RPBE gives substitutional S at the Σ9 (221)[1-10] symmetric tilt grain boundary of fcc Cu (one S atom per 0.39 nm² of boundary, pulled along its normal at 0 K with the lateral lattice held, 80-site bicrystal 5.1 Å across at its narrowest with boundaries 12 Å apart) (remark: not checked against measurements; less sure, as a step didn't converge; a rearranged structure's, as it gave way in part first, so it may depend much on the loading steps; usually a few % past an instability) a highest normal stress reached in ideal tensile deformation of 9.2 GPa. DFT-PBEsol predicts that NbN in Fm-3m, No. 225 (under a constant hydrostatic tension of 2 GPa, in tension along [111], other stresses relaxed, stress and strain counted from the hydrostatic state) (remark: not checked against measurements; in r2SCAN the structure is unstable, or nearly so, even before it's strained; another distortion may set in much earlier; earlier instabilities weren't tested) has an ideal tensile strength (first maximum of the true stress) of 99.7 GPa and an ε_eng at peak tensile stress of 52.5 %. RPBE gives an ordered alloy with Ag on 1 of 16 Mo sites in Mo in Im-3m (neutral Mo15Ag cell of symmetry Pm-3m, in tension along [100], other stresses relaxed) (remark: not checked against measurements; earlier instabilities weren't tested) an ideal tensile strength (first maximum of the true stress) of 19.8 GPa, an ε_eng at peak tensile stress of 11.2 % and a relative change in ideal tensile strength (ITS) compared with the undoped material of -27.8 %. RPBE predicts that Ru in Fm-3m (in tension along [110], other stresses relaxed) (remark: the same calculation in r2SCAN missed its lab check; in r2SCAN an instability sets in before the peak) has an ideal tensile strength (first maximum of the true stress) of 35.1 GPa. DFT (r2SCAN) predicts that TiSi2 in P6222, No. 180 (C40 structure, in tension along [0001], other stresses relaxed) (remark: this method missed its lab check; in r2SCAN an instability sets in before the peak) has an ideal tensile strength (first maximum of the true stress) of 35.5 GPa and a theoretical strength as a fraction of the modulus of elasticity E of 0.087.